Calculated properties

Task: estimate the rev-vdW-DF2 result for the band of the bend of OH bonded to Si (mixed with the Si-O stretch of OH bonded to Si; the higher in wavenumber of 2 such; one mode per cell) at the reacting site before the step O-H* + O-SiCl3* → (O)2SiCl2* + HCl (earlier: SiCl4 binds at O-H and loses Cl as HCl) on a-SiO2 (4.1 OH/nm²) (supercell cross-section 1.5 nm²) (remark: such values missed their lab check in r2SCAN+rVV10; one small patch, and a learned potential made the glass).
Answer: harmonic wavenumber 1034 cm-1